DFT results

Mg3Ba [P6_3/mmc, no. 194] by optPBE-vdW (remark: doubtful: it includes the strain energy of another functional's geometry) → E_f -0.01 eV per atom
Sn8Ru [P-62m, no. 189] by DFT (PBEsol) → volume 24.8 Å3/atom
Ba3Ti4O9 [R-3m], Na substituting for Ba (12-fold site), 1 in 6 by DFT (LDA) → DOS within ~0.4 eV of EF 0.523 states/eV per atom, total spin moment per cell 0.012 μB, largest atomic spin magnetic moment 0.002 μB
WNb2HfN4 [P-6m2, no. 187], (11-20) surface plane, film 7.4 angstroms in thickness by DFT (PBEsol) → surface energy γ 2.37 J m-2
Nb6TeSe [Pm-3] by DFT (r2SCAN) → E_f -0.21 eV per atom
RhAgCu5Al [Pmm2] by optB88-vdW → DOS within ~0.4 eV of EF 0.447 states/eV per atom
Ga4AgAu3Y2 [P-4m2, no. 115], neutral Y_i defect, 30-atom simulation cell by DFT (PBEsol) → DOS within ~0.4 eV of EF 0.388 states/eV per atom
Ni5PdFe4Mn2 [P2/m, no. 10], neutral V_Ni defect (next to 6 Fe, 2 Mn, 3 Ni and 1 Pd), 24-atom simulation cell by DFT (PBEsol) → DOS within ~0.4 eV of EF 1.173 states/eV per atom, degree of spin polarisation around EF -1.26 %, total spin moment per cell 36.71 μB, largest atomic spin magnetic moment 2.827 μB